crystal & symmetry & case & functional & result \\
\hline
TiS & P63/mmc & B substituting for S, 1 in 18 & r2SCAN & DOS within ~0.4 eV of E$_F$ 0.652 states/eV per atom \\
Ga$_4$IrRu$_2$Sr & R-3m & - & r²SCAN+SOC & DOS within ~0.4 eV of E$_F$ 0.481 states/eV per atom \\
Ca$_6$O$_5$F & C2/m & - & PBEsol & DOS within ~0.4 eV of E$_F$ 0.181 states/eV per atom; Hill-averaged shear modulus G$_H$ 71.77 GPa; E$_{Hill}$ 173.8 GPa; Poisson's ratio (Hill) 0.211; polycrystalline longitudinal sound velocity 7.534 km/s; shear sound speed (polycrystalline) 4.560 km/s \\
B2 CoAl & Pm-3m & Hf substituting for Al, 12.5% Hf & PBEsol & DOS within ~0.4 eV of E$_F$ 0.554 states/eV per atom; DOS spin polarization near E$_F$ 8.45 %; largest atomic spin magnetic moment 0.128 μ_B \\
In4Se3S2 & C2/m & Ge substituting for In (next to 3 S and 3 Se), 1 in 12 & LDA & DOS within ~0.4 eV of E$_F$ 0.237 states/eV per atom \\
RhIr$_3$Nb$_4$ & Pmmm & - & r2SCAN & DOS within ~0.4 eV of E$_F$ 0.780 states/eV per atom \\
Al$_5$Ru$_6$Nb & C2/m & - & HSE06 & DOS within ~0.4 eV of E$_F$ 0.466 states/eV per atom \\
La5Pd2Au & I4/mcm & neutral Au-on-La antisite (14-fold site), 32-atom cell & r²SCAN+SOC & DOS within ~0.4 eV of E$_F$ 1.044 states/eV per atom \\
AgBaO$_2$ & P4/mmm & neutral vacant silver site (Vac$_{\mathrm{Ag}}$), 32-atom simulation cell & mBEEF & DOS within ~0.4 eV of E$_F$ 0.316 states/eV per atom \\
PtRhV$_6$ & Pm-3 & - & MS0 & DOS within ~0.4 eV of E$_F$ 0.971 states/eV per atom \\
RhLaPF & P4/nmm & neutral phosphorus-on-rhodium antisite (P$_{\mathrm{Rh}}$), 32-atom simulation cell & r²SCAN+D3(BJ)-ATM+SOC & DOS within ~0.4 eV of E$_F$ 0.385 states/eV per atom \\
Cu$_4$IrNb & F-43m & - & PBEsol & DOS within ~0.4 eV of E$_F$ 0.362 states/eV per atom \\
Ba$_2$Ir$_2$BSn$_2$ & C2/m & tin-site antimony (Sb$_{\mathrm{Sn}}$), 1 in every 8 substituted & r²SCAN+rVV10 & DOS within ~0.4 eV of E$_F$ 0.394 states/eV per atom \\
LaCu3Ga4 & P4/mmm & neutral Cu-on-Ga antisite, 32-atom cell & HSE06 & DOS within ~0.4 eV of E$_F$ 0.372 states/eV per atom \\
ZrNbN2 & P63mc & - & PBEsol & DOS within ~0.4 eV of E$_F$ 0.389 states/eV per atom \\
Hf5Ge3 & P63/mcm & V substituting for Ge, 1 in 12 & r²SCAN+SOC & DOS within ~0.4 eV of E$_F$ 0.544 states/eV per atom \\
Al$_3$Zr$_{12}$Mg & P4/mmm & aluminum-site tin (Sn$_{\mathrm{Al}}$) (site 1 of 2), 1 in every 6 substituted & PBEsol & DOS within ~0.4 eV of E$_F$ 0.933 states/eV per atom \\
AlZn$_2$Ba & R-3m & neutral vacant aluminum site (Vac$_{\mathrm{Al}}$), 32-atom simulation cell & r²SCAN+rVV10+SOC & DOS within ~0.4 eV of E$_F$ 0.614 states/eV per atom \\
Co$_9$NbTa$_2$ & R-3m & - & PBEsol & DOS within ~0.4 eV of E$_F$ 1.102 states/eV per atom; Hill-averaged shear modulus G$_H$ 140.0 GPa; E$_{Hill}$ 358.6 GPa; C$_{11}$ 469.1 GPa; C$_{12}$ 184.9 GPa; C$_{13}$ 157.6 GPa \\
CoIrRu & I4mm & ruthenium-site indium (In$_{\mathrm{Ru}}$), 1 in every 9 substituted & PBEsol & DOS within ~0.4 eV of E$_F$ 1.255 states/eV per atom; DOS spin polarization near E$_F$ -4.09 %; largest atomic spin magnetic moment 1.059 μ_B \\
Sc$_8$Te & P-62m & - & r²SCAN+D3(BJ)-ATM+SOC & DOS within ~0.4 eV of E$_F$ 1.036 states/eV per atom \\
ZrHf$_2$Sc$_3$N$_6$ & C2/m & neutral scandium-on-hafnium antisite (Sc$_{\mathrm{Hf}}$), 36-atom simulation cell & PBEsol & DOS within ~0.4 eV of E$_F$ 0.214 states/eV per atom \\
CuPdNi$_3$ & Cmcm & - & HSE06 & DOS within ~0.4 eV of E$_F$ 0.288 states/eV per atom; DOS spin polarization near E$_F$ -20.29 %; largest atomic spin magnetic moment 1.003 μ_B \\
ZrIr5P & P4/mmm & Na substituting for Zr, 1 in 4 & LDA & DOS within ~0.4 eV of E$_F$ 0.762 states/eV per atom \\